According to r2SCAN meta-GGA, the nickel chromate(011) surface (space group Cmcm) has a specific surface energy of 0.61 J/m^2.
According to r2SCAN+rVV10, the Sb11S18(01-1) surface (space group P1) has a specific surface energy of 0.27 J/m^2.
According to r2SCAN meta-GGA, the BeMo2N4(11-22) surface (space group P6_3/mmc) has a specific surface energy of 0.54 J/m^2.
At the r2SCAN meta-GGA level, the Mo2Tc2C3(10-10) surface (space group P-6m2) shows a specific surface energy of 3.29 J/m^2.
At the r2SCAN meta-GGA level, the (103) surface of Ti2Pt2AlSb (space group P-4m2) (remark: may be polar) shows a specific surface energy of 1.80 J/m^2.
At the r2SCAN meta-GGA level, the Na3Sr2CaIn3O9(10-1) surface (space group C2) shows a specific surface energy of 0.69 J/m^2.
At the r2SCAN meta-GGA level, a (0001) slab of RbLaO(CO3) (space group P-6m2) shows a specific surface energy of 0.65 J/m^2.
At the r2SCAN+D4 level, the Hf2TiVTe2(001) surface (space group P4mm) shows a specific surface energy of 0.17 J/m^2.
According to r2SCAN meta-GGA, the Ca4ScGa3O10(201) surface (space group P2_1/c) has a specific surface energy of 1.30 J/m^2.
At the r2SCAN meta-GGA level, the (001) surface of HfFeCo (space group Imma) shows a specific surface energy of 2.60 J/m^2.
At the r2SCAN meta-GGA level, the Tl2Co2O7(110) surface (space group Fd-3m) shows a specific surface energy of 1.05 J/m^2.
At the r2SCAN meta-GGA level, the HfTi4N5(20-21) surface (space group P6_3/mmc) shows a specific surface energy of 2.46 J/m^2.
According to r2SCAN meta-GGA, the Sc2Zr3CoNi4Sn5(11-1) surface (space group C2) has a specific surface energy of 1.81 J/m^2.
According to r2SCAN meta-GGA, the Cu4ZnAl(100) surface (space group Amm2) has a specific surface energy of 1.35 J/m^2.
At the r2SCAN+rVV10 level, the K2NbSe2(0001) surface (space group R3m) shows a specific surface energy of 0.38 J/m^2.
At the r2SCAN meta-GGA level, the Bi8Ge3O18(100) surface (space group P1) shows a specific surface energy of 0.29 J/m^2.
According to r2SCAN+rVV10, the Cu2MgSiTe4(010) surface (space group Pmn2_1) has a specific surface energy of 0.31 J/m^2.
At the r2SCAN+rVV10 level, the (101) surface of Ga2GeTe (space group I-42d) (remark: may be polar) shows a specific surface energy of 0.84 J/m^2.
According to r2SCAN+rVV10, the (120) surface of Li4Sr4Sb3As (space group Pmn21) has a specific surface energy of 0.82 J/m^2.
At the DFT (PBEsol) level, the LiLaPd6B(331) surface (space group F-43m) shows a specific surface energy of 1.55 J/m^2.
At the r2SCAN meta-GGA level, the PrPtGa2(010) surface (space group Cmcm) shows a specific surface energy of 1.06 J/m^2.
According to r2SCAN meta-GGA, the Ni5As4Te2(0001) surface (space group P-3m1) (without spin polarization) has a specific surface energy of 0.05 J/m^2.
According to r2SCAN meta-GGA, the Ba3SnS5(101) surface (space group I4/mcm) has a specific surface energy of 0.43 J/m^2.
According to r2SCAN meta-GGA, the (211) surface of Ti6Al2N (space group I4/mmm) has a specific surface energy of 2.19 J/m^2.